First-principles data

## monoclinic PtSiS (No. 14)
G₀W₀@r2SCAN results
energy difference between the lowest direct and fundamental quasiparticle gaps (G₀W₀, r²SCAN starting point): 0.45 eV

## tetragonal Mg2ThSiN4 (No. 121), start: r²SCAN
G₀W₀@r2SCAN results
energy difference between the lowest direct and fundamental quasiparticle gaps (G₀W₀, r²SCAN starting point): 0.00 eV